DFT results

TaPCl10 (space group P-1) / r2SCAN+rVV10 / formation energy from the elements -1.3 eV/atom
Sc2HfNi3 (space group Cmmm) / r²SCAN / formation energy from the elements -0.5 eV/atom
V6AlGe (space group Pm-3) / r²SCAN / formation energy from the elements -0.3 eV/atom
Y2Au2In3 (space group C2/m) / r²SCAN / formation energy from the elements -0.7 eV/atom
Y2ZnAl3 (space group Fmmm) / r²SCAN / formation energy from the elements -0.5 eV/atom
CuAs4S3Cl (space group Pbcm) / r2SCAN+rVV10 / formation energy from the elements -0.3 eV/atom
Bi2ZnTiO6 (space group P4mm) / r2SCAN+rVV10 / formation energy from the elements -2.0 eV/atom
ScGeTe (space group P4/nmm) / r²SCAN / formation energy from the elements -0.9 eV/atom
TlAsH2Cl8 (space group P-1) / r2SCAN+rVV10 / formation energy from the elements -0.7 eV/atom
SrPd2AsP (space group I4mm) / r²SCAN / formation energy from the elements -0.9 eV/atom
Cs2TlNpBr6 (space group Pmmn) / r2SCAN+U / formation energy from the elements -1.8 eV/atom
Sc2Ru3Al (space group Cmmm) / r²SCAN / formation energy from the elements -0.6 eV/atom